Simulation summary

We ran DFT (PBEsol) on Ti2NbIr9 in P-3m1, #164 and found that its formation energy per atom is -0.71 eV/atom.
We ran r2SCAN+rVV10 on Hf2Pt2Se7Te in Pm, #6 (remark: doubtful: it includes the strain energy of another functional's geometry) and found that its formation energy per atom is -0.89 eV/atom.
When Li2AcAlTe3S in Cm, #8 is calculated with DFT (PBEsol), the formation energy per atom is -1.14 eV/atom.
We ran PET-OMAD-S (machine-learned potential) on Ti4Pt4SnSi3 in I-42m, #121 and found that its formation energy per atom is -0.94 eV/atom.
We ran DFT (r2SCAN) on TiAgCuSn in F-43m, #216 and found that its formation energy per atom is 0.08 eV/atom.
When BeZnS2 in I-42d is calculated with PBEsol+D3(BJ) (remark: doubtful: it includes the strain energy of another functional's geometry), the formation energy per atom is -1.02 eV/atom.
When Mg2Hf3Cu in P4/mmm, #123 is calculated with hybrid DFT (HSE06) (remark: doubtful: it includes the strain energy of another functional's geometry), the formation energy per atom is 0.18 eV/atom.
We ran PET-OMAD-S (machine-learned potential) on ordered Li3Sb0.5As0.5 in P4/mmm, #123 (1:1 superlattice) and found that its formation energy per atom is -0.67 eV/atom.